Simulation summary

Within HSE06-D3(BJ)//r2SCAN+rVV10, bis(ethylbenzene)molybdenum adsorbed on methylated amorphous SiO2 (a model of SiOCH), with 2.8 Si-CH3 and 1.4 OH per nm² (1.45 nm² cell) (remark: not checked against measurements; one patch of a glass that a learned potential made; the slab may have a lower form) is found to have an adsorption energy for molecular (undissociated) adsorption, negative if favourable of -0.99 eV.